DFT results

AgBiP2Se6 monolayer isostructural with monolayer CuInP2S6, coherent switching, fixed cell / r2SCAN+rVV10 (remark: not checked against measurements) / Eb for polarization reversal 1.11 meV per 10-atom cell